DFT results

r²SCAN+rVV10 gives V3Mn6Zn2Cd (Cmmm) (remark: doubtful: it includes the strain energy of another functional's geometry) a mixing enthalpy with respect to P4/mmm VMn2Zn and P4/mmm VMn2Cd of 19.05 meV atom⁻¹.